DFT results

PET-OMAD-S (machine-learned potential) predicts that Ga substituting for Sn in ScPt2Sn (P63/mmc) (1 in 8) has an energy of substitution of -0.22 eV.

PBEsol predicts that the (001) surface of FeTi2O5 (Cmcm) (15.0 Å film) has a work function Φ of 3.75 eV.

r2SCAN predicts that Pb at the Tl position (Pb_Tl) in TlNaRb2F6 (Fm-3m, #225) (1-in-4 replacement) has an a of 8.830 Å, a ⟨dNN⟩ (dopant site, 6-fold coordination) of 2.218 Å and a per-atom volume change ΔV/V0 of 1.229 %.

r2SCAN gives W substituting for Mo (next to 4 S and 2 Se) in Mo3VS4Se4 (Imm2) (1 in 6) (remark: doubtful: it includes the strain energy of another functional's geometry) an energy of substitution of 0.26 eV.

LDA gives a neutral Al-site vacancy (V_Al) (next to 2 Al) in Al4Ca5 (C2/m, #12) (36-site supercell, μ_Al at the Al-rich limit) (remark: doubtful: it includes the strain energy of another functional's geometry) a formation energy of 1.04 eV.

r2SCAN predicts that Pt5Rh(1 0 0) (Cmmm, #65) (9.7 Å slab) has a mean nearest-neighbour distance of 2.721 Å, a slab thickness between the outermost nuclei of 7.713 Å and a closest atom–atom distance of 2.694 Å.

r2SCAN+rVV10 predicts that Na substituting for Ca (8-fold site) in Ca3Ir2Si4 (C2/m) (1 in 9) has an energy of substitution of 1.38 eV.

HLE17 predicts that VNbTaN3 (P3m1, #156) has a R(589 nm) of 44.59 %, an optical constant n at 589 nm of 3.933, an imaginary refractive index (589 nm) of 2.014, an optical constant n at 193 nm of 2.032 and an imaginary refractive index (193 nm) of 2.663.